Simulation summary

At the r²SCAN level, O₁₂Pa₂Y₅ (C2/m, #12) shows a b-axis hole mass mh,b of 4.5 m_0 and a valence-band hole effective mass at an angle of 5° to the reciprocal axis a* of 23 m_0. At the r²SCAN level, NbO₆PuSr₂ (C2/m, #12) shows a ΔHf of -3.23 eV atom⁻¹. According to HSE06, I₂SSc₂ (R3̄m, #166) has a calculated Eg (with SOC) of 0.00 eV. At the r²SCAN+U+rVV10 shifted to the HSE06 gap level, Br₆Cs₂TlV (Fm3̄m, #225) shows a n(0) of 1.97, an ε∞ of 3.88, a refractive index n (λ = 589 nm) of 2.08, a direct-transition absorption onset at α = 1 × 10⁴ cm⁻¹ of 2.47 eV, a calculated absorption onset relative to the band gap of 0.17 eV and a direct-transition absorption onset at α = 10 × 10⁴ cm⁻¹ of 3.54 eV.